Simulation summary

formula  symmetry  case  method  surface energy per unit area [J/m²]
FeNi intermetallic  Fd3̄m, cubic  (331) surface plane  GGA-PBEsol  2.62
potassium titanium telluride (KTiTe₂)  Cm, monoclinic  (131) surface plane  r2SCAN+rVV10  0.37
Cu₃In₃Ga₂P₂S₆(001) surface  Cm, monoclinic  -  r2SCAN+rVV10  0.72
Ag₂Th₂N₂TeSe(112̄0) surface  R3m, rhombohedral  -  r²SCAN  0.64
RbK₂LiGe₃Si(001) surface  P2₁2₁2₁, orthorhombic  -  r²SCAN  0.26
K₂Si₂B₆O(0001) surface  R3̄m, rhombohedral  -  r²SCAN  0.86
Zn₇Al₂Sn₂GeTe₈(001) surface  P4̄m2, tetragonal  -  r2SCAN+rVV10  0.56
ScAu₂Zn intermetallic  Fm3̄m, cubic  (211) surface plane  r²SCAN  1.24